{"formula": "Ga2CdI2Br2", "sg": "C2/m, monoclinic", "xc": "r2SCAN+rVV10", "average Cd Bader charge [e]": 0.95, "average Ga Bader charge [e]": 0.63, "average I Bader charge [e]": -0.50, "average Br Bader charge [e]": -0.61}
{"formula": "InY3Te6", "sg": "Cmc2_1, orthorhombic", "xc": "r2SCAN+rVV10", "average Y Bader charge [e]": 1.85, "average In Bader charge [e]": 0.81, "average Te Bader charge [e]": -1.06}
{"formula": "Zn12Sn", "sg": "I4/mmm", "xc": "r2SCAN", "average Zn Bader charge [e]": -0.02, "average Sn Bader charge [e]": 0.29}
{"formula": "Al3Cr4Zr2C3", "sg": "C2/c, monoclinic", "xc": "r2SCAN", "average Zr Bader charge [e]": 1.65, "average Cr Bader charge [e]": 0.64, "average Al Bader charge [e]": -0.26, "average C Bader charge [e]": -1.70}
{"formula": "Pt2NiV", "sg": "Pmmn, orthorhombic", "xc": "r2SCAN", "average V Bader charge [e]": 1.40, "average Ni Bader charge [e]": 0.09, "average Pt Bader charge [e]": -0.74}
{"formula": "C22H14F2", "sg": "P-1, triclinic", "xc": "r2SCAN+rVV10", "average C Bader charge [e]": 0.02, "average H Bader charge [e]": 0.07, "average F Bader charge [e]": -0.70}
{"formula": "Ru4Ta3Sc", "sg": "Pmmm, orthorhombic", "xc": "r2SCAN", "average Sc Bader charge [e]": 1.54, "average Ta Bader charge [e]": 1.19, "average Ru Bader charge [e]": -1.28}
{"formula": "AuSc4GeC", "sg": "Cmcm, orthorhombic", "xc": "r2SCAN", "average Sc Bader charge [e]": 1.61, "average Au Bader charge [e]": -2.16, "average Ge Bader charge [e]": -2.06, "average C Bader charge [e]": -2.21}
{"formula": "Bi2Y6SbSe3", "sg": "C2/m, monoclinic", "xc": "r2SCAN+rVV10", "average Y Bader charge [e]": 1.70, "average Bi Bader charge [e]": -1.73, "average Sb Bader charge [e]": -1.85, "average Se Bader charge [e]": -1.63}
{"formula": "Ca4P2Te", "sg": "I-42d", "xc": "r2SCAN+rVV10", "average Ca Bader charge [e]": 1.41, "average P Bader charge [e]": -2.06, "average Te Bader charge [e]": -1.51}
{"formula": "Mo2Sr3O7", "sg": "Immm, orthorhombic", "xc": "r2SCAN+U", "average Sr Bader charge [e]": 1.61, "average Mo Bader charge [e]": 2.30, "average O Bader charge [e]": -1.35}
{"formula": "Sn2Ti3Mn3O16", "sg": "Cm, monoclinic", "xc": "r2SCAN+U", "average Mn Bader charge [e]": 2.00, "average Ti Bader charge [e]": 2.38, "average Sn Bader charge [e]": 2.60, "average O Bader charge [e]": -1.15}
{"formula": "C14H6CoKN2O8", "sg": "I4_1/a, tetragonal", "xc": "r2SCAN+rVV10", "average K Bader charge [e]": 0.89, "average Co Bader charge [e]": 1.47, "average C Bader charge [e]": 0.64, "average O Bader charge [e]": -1.20, "average N Bader charge [e]": -1.32, "average H Bader charge [e]": 0.15}
{"formula": "Ba2PtZn3Ge4", "sg": "P-4m2", "xc": "r2SCAN", "average Ba Bader charge [e]": 1.24, "average Pt Bader charge [e]": -0.97, "average Zn Bader charge [e]": 0.08, "average Ge Bader charge [e]": -0.44}
{"formula": "Ga3Pr5", "sg": "I4/mcm, tetragonal", "xc": "r2SCAN", "average Pr Bader charge [e]": 1.02, "average Ga Bader charge [e]": -1.70}
{"formula": "NbTi3B4", "sg": "Pm, monoclinic", "xc": "r2SCAN", "average Ti Bader charge [e]": 1.37, "average Nb Bader charge [e]": 0.96, "average B Bader charge [e]": -1.27}
{"formula": "Ga3AuBa", "sg": "Cmcm, orthorhombic", "xc": "r2SCAN", "average Ba Bader charge [e]": 1.26, "average Au Bader charge [e]": -1.05, "average Ga Bader charge [e]": -0.07}
{"formula": "Np2AcCs2O7", "sg": "P2_1, monoclinic", "xc": "r2SCAN+U", "average Cs Bader charge [e]": 0.84, "average Ac Bader charge [e]": 2.29, "average Np Bader charge [e]": 2.55, "average O Bader charge [e]": -1.29}
{"formula": "CoTiB", "sg": "P-62m, hexagonal", "xc": "r2SCAN", "average Ti Bader charge [e]": 1.54, "average Co Bader charge [e]": -0.39, "average B Bader charge [e]": -1.14}
{"formula": "Mg6ScCa", "sg": "P4/mmm, tetragonal", "xc": "r2SCAN", "average Ca Bader charge [e]": 1.19, "average Sc Bader charge [e]": 0.85, "average Mg Bader charge [e]": -0.34}
{"formula": "Au4Ga2Bi3", "sg": "C2/m", "xc": "r2SCAN", "average Au Bader charge [e]": -0.70, "average Ga Bader charge [e]": 0.57, "average Bi Bader charge [e]": 0.56}
{"formula": "Li3AgAt4", "sg": "I-42m", "xc": "r2SCAN+rVV10", "average Li Bader charge [e]": 0.89, "average Ag Bader charge [e]": 0.25, "average At Bader charge [e]": -0.73}
{"formula": "RbI2", "sg": "I4/mmm", "xc": "r2SCAN+rVV10", "average Rb Bader charge [e]": 0.83, "average I Bader charge [e]": -0.42}
{"formula": "NaBrF6", "sg": "R-3, rhombohedral", "xc": "r2SCAN", "average Na Bader charge [e]": 0.92, "average Br Bader charge [e]": 2.45, "average F Bader charge [e]": -0.56}